Simulation summary

## Sc₂MgAu₂ (#127)
r²SCAN results
electric field gradient Vzz at Au: 22.4 ×10²¹ V/m²
EFG asymmetry (Au): 0.58
magnitude of the Au quadrupole coupling constant: 296 MHz
highest NQR transition frequency for Au: 156 MHz

## Ta₅Ir₄Au (#123)
r²SCAN results
electric field gradient Vzz at Au: -22.8 ×10²¹ V/m²
EFG asymmetry (Au): 0.00
magnitude of the Au quadrupole coupling constant: 301 MHz
highest NQR transition frequency for Au: 151 MHz

## LaAu₂Bi (#194)
r2SCAN+rVV10 results
electric field gradient Vzz at Au: -9.22 ×10²¹ V/m²
EFG asymmetry (Au): 0.00

## NiRh₂Ir (#99)
r²SCAN results
electric field gradient Vzz at Ir: 4.78 ×10²¹ V/m²
EFG asymmetry (Ir): 0.00

## AuGeSi (#38)
r²SCAN results
electric field gradient Vzz at Au: 45.2 ×10²¹ V/m²
EFG asymmetry (Au): 0.90
magnitude of the Au quadrupole coupling constant: 598 MHz
highest NQR transition frequency for Au: 337 MHz

## K₈AuI₃Br₄ (#166)
r2SCAN+rVV10 results
electric field gradient Vzz at Au: 2.46 ×10²¹ V/m²
EFG asymmetry (Au): 0.00
magnitude of the Au quadrupole coupling constant: 32.6 MHz
highest NQR transition frequency for Au: 16.3 MHz

## Zr₃Ni₂PtZn₃ (#189)
r²SCAN results
electric field gradient Vzz at Pt: 13.2 ×10²¹ V/m²
EFG asymmetry (Pt): 0.00

## Ni₃PtGa₃Al (#146)
r²SCAN results
electric field gradient Vzz at Pt: 2.05 ×10²¹ V/m²
EFG asymmetry (Pt): 0.00

## MgHfPt (#129)
r²SCAN results
electric field gradient Vzz at Hf: 5.15 ×10²¹ V/m²

## PbHgTc₂O₈ (#166)
r²SCAN results
electric field gradient Vzz at Hg: -2.39 ×10²¹ V/m²
EFG asymmetry (Hg): 0.00
magnitude of the Hg quadrupole coupling constant: 22.4 MHz
highest NQR transition frequency for Hg: 11.2 MHz

## Y2PdPt (P4/mmm)
r²SCAN results
electric field gradient Vzz at Pt: 2.13 ×10²¹ V/m²
EFG asymmetry (Pt): 0.00

## Ca₂PtAu₃Al₄ (#115)
r²SCAN results
electric field gradient Vzz at Pt: 5.56 ×10²¹ V/m²
EFG asymmetry (Pt): 0.00

## La6Ir2Pt (P-31m)
r²SCAN results
electric field gradient Vzz at Ir: -2.82 ×10²¹ V/m²
EFG asymmetry (Ir): 0.00

## PtCu₄Au₄ (#139)
r²SCAN results
electric field gradient Vzz at Pt: 10.8 ×10²¹ V/m²
EFG asymmetry (Pt): 0.00

## Ba₂Sr₂PdAu₂ (#12)
r²SCAN results
electric field gradient Vzz at Au: -8.66 ×10²¹ V/m²
EFG asymmetry (Au): 0.05
magnitude of the Au quadrupole coupling constant: 115 MHz
highest NQR transition frequency for Au: 57.3 MHz

## La₄RhSn (#11)
r²SCAN results
electric field gradient Vzz at Rh: 9.10 ×10²¹ V/m²
EFG asymmetry (Rh): 0.42
electric field gradient Vzz at Sn: -7.97 ×10²¹ V/m²
EFG asymmetry (Sn): 0.71

## SrRhIrAs₂ (#119)
r²SCAN results
electric field gradient Vzz at Rh: 0.46 ×10²¹ V/m²

## Zr₉Ta₄Pt (#194)
r²SCAN results
electric field gradient Vzz at Pt: 35.1 ×10²¹ V/m²
EFG asymmetry (Pt): 0.00

## NbPd₂Pt₂ (#12)
r²SCAN results
electric field gradient Vzz at Pt: -8.72 ×10²¹ V/m²
EFG asymmetry (Pt): 0.92

## CaBiOsO₆ (#163)
r²SCAN results
electric field gradient Vzz at Os: 14.1 ×10²¹ V/m²
EFG asymmetry (Os): 0.00
magnitude of the Os quadrupole coupling constant: 294 MHz
highest NQR transition frequency for Os: 147 MHz

## BaCa₂MgPt (#123)
r²SCAN results
electric field gradient Vzz at Ca: -5.75 ×10²¹ V/m²
EFG asymmetry (Ca): 0.01
magnitude of the Ca quadrupole coupling constant: 5.67 MHz
highest NQR transition frequency for Ca: 1.21 MHz

## HfTiAuN (Cmcm)
r²SCAN results
electric field gradient Vzz at Au: 30.2 ×10²¹ V/m²
EFG asymmetry (Au): 0.13
magnitude of the Au quadrupole coupling constant: 399 MHz
highest NQR transition frequency for Au: 200 MHz

## TiIrPd (Cmcm)
r²SCAN results
electric field gradient Vzz at Ir: -16.5 ×10²¹ V/m²
EFG asymmetry (Ir): 0.58

## La₂AuSi₂ (#12)
r²SCAN results
electric field gradient Vzz at Au: 34.3 ×10²¹ V/m²
EFG asymmetry (Au): 0.14
magnitude of the Au quadrupole coupling constant: 453 MHz
highest NQR transition frequency for Au: 227 MHz

## ZrPdAuAl (P63mc)
r²SCAN results
electric field gradient Vzz at Au: -0.70 ×10²¹ V/m²
EFG asymmetry (Au): 0.00
magnitude of the Au quadrupole coupling constant: 9.26 MHz
highest NQR transition frequency for Au: 4.63 MHz

## Rb3Ir2H9 (P63/mmc)
r²SCAN results
electric field gradient Vzz at Ir: -21.4 ×10²¹ V/m²
EFG asymmetry (Ir): 0.00
magnitude of the Ir quadrupole coupling constant: 422 MHz
highest NQR transition frequency for Ir: 211 MHz

## Zn₂AuGaTe₄ (#121)
r2SCAN+rVV10 results
electric field gradient Vzz at Au: 1.95 ×10²¹ V/m²
EFG asymmetry (Au): 0.00
magnitude of the Au quadrupole coupling constant: 25.8 MHz
highest NQR transition frequency for Au: 12.9 MHz

## BaScMgPt₂ (#119)
r²SCAN results
electric field gradient Vzz at Pt: -24.2 ×10²¹ V/m²
EFG asymmetry (Pt): 0.65

## PdPtZn (I4mm)
r²SCAN results
electric field gradient Vzz at Pt: 5.84 ×10²¹ V/m²
EFG asymmetry (Pt): 0.00

## CaY2 (P-3m1)
r²SCAN results
electric field gradient Vzz at Y: 0.38 ×10²¹ V/m²
EFG asymmetry (Y): 0.00

## Tl₂AgHg₂Br₈ (#12)
r2SCAN+rVV10 results
electric field gradient Vzz at Ag: 3.49 ×10²¹ V/m²
EFG asymmetry (Ag): 0.25
electric field gradient Vzz at Hg: -49.1 ×10²¹ V/m²
EFG asymmetry (Hg): 0.21

## RuAuAl2 (P4/mmm)
r²SCAN results
electric field gradient Vzz at Au: -21.7 ×10²¹ V/m²
EFG asymmetry (Au): 0.00